- (010) GaCd₂AgSe₄ surface (Cm), slab thickness = 8.4 Å: DFT-PBEsol electron affinity χ 4.33 eV